{"compound": "Cu3Be2B3Te8", "space_group": "P2221, orthorhombic", "method": "HSE06 hybrid DFT", "calculated band gap [eV]": 1.87}